DFT results

LDA run on GaInS₂, sheet, bilayer, parallel stacking, S above a hollow site (remark: doubtful) finished: CBM depth below vacuum = 4.55 eV
PBEsol run on AsGa₂In₂P₂Sb [P3m1, no. 156], 2/2 superlattice finished: average volume per atom = 25.4 A^3/atom
PBE+D3 run on BiSbTe₃, sheet finished: calculated Eg^dir = 1.062 eV
PET-MAD-S 1.6+D3(BJ) (machine-learned potential) run on AlGaIn₂N₆Sc₂ [Pmm2, no. 25], 1/1 superlattice finished: average volume per atom = 10.8 A^3/atom
LDA run on S₂Zr, sheet, parallel-stacked bilayer with S directly above non-interfacial S finished: bilayer E_bind per unit area = 0.211 J m-2
PBE run on IrPd [P-6m2, no. 187], 3/3 superlattice finished: mass per unit volume = 16.60 g/cm^3, nearest-neighbor distance averaged over all atoms = 2.732 Å, a-axis length = 2.765 Å, c = 13.54 Å, mean Ir–neighbor distance (12 nearest neighbors) = 2.744 Å, mean Pd–neighbor distance (12 nearest neighbors) = 2.785 Å
WC run on NiPtSi [F-43m, no. 216] finished: average volume per atom = 13.8 A^3/atom
PBE run on CoCu₂Pt [P4mm, no. 99] finished: net magnetization = 0.48 Bohr magnetons per atom
PBEsol run on HgMgS₂ [P6₃mc, no. 186] finished: enthalpy of formation = -0.78 eV atom⁻¹
PET-OMat-S (machine-learned potential) run on AsIn₆N₂P₂Sb [P3m1, no. 156], 1/1 superlattice finished: elastic stiffness c44 = 20.68 GPa
PBEsol run on InK₂O₂Se₂Tl [Pmm2, no. 25], 2/2 superlattice finished: mass per unit volume = 4.658 g/cm^3, nearest-neighbor distance averaged over all atoms = 2.381 Å, a-axis length = 3.606 Å, unit cell dimension b = 4.240 Å, c = 27.39 Å, mean In–neighbor distance (2 nearest neighbors) = 2.120 Å
rev-vdW-DF2 run on GeSSnTe [Pmc2₁, no. 26] finished: enthalpy of formation = -0.26 eV atom⁻¹